Calculated properties

Within PBEsol, KNaCdSnS4 in I-4 is found to have a K0 of 26 GPa.

Pd2Ni3GeSi3 in Amm2 was studied in r2SCAN, where its optical reflectance for 589 nm light equals 59.73 %, its refractive index at 589 nm equals 2.880, its absorption index k at 589 nm equals 3.682, its refractive index at 193 nm equals 1.677 and its absorption index k at 193 nm equals 2.254.